DFT results

We ran SCAN on lithium fluoride (-0.5% biaxial strain in the (111) plane) and found that its CBM effective mass is 0.87 m0.

We ran DFT (PBEsol) on hexagonal nickel(II) sulfide and found that its phonon-limited basal-plane resistivity at 300 K is 52.29 μΩ·cm, its phonon-limited resistivity along the c axis at 300 K is 28.34 μΩ·cm, its λ_e-ph is 0.769 and its electronic MFP λ_e (T = 300 K) is 3.081 nm.